[HSE06] oxygen-vacancy–nitrogen complex near the interface of an amorphous HfO2 film on amorphous InGaZn4O7, 2.7 Å into the amorphous InGaZn4O7 from interface 1 (remark: one site in one model; the glass itself may hold the carrier; the defect moves or rebonds away from this site; includes a wider rearrangement of the stack; an unsure charge correction; its depth differs with its charge; this method missed its lab check): thermodynamic charge-state transition energy (+4/0) measured from the valence band top of amorphous InGaZn4O7 = 2.20 eV, thermodynamic charge-state transition energy (+4/-1) measured from the valence band top of amorphous InGaZn4O7 = 2.15 eV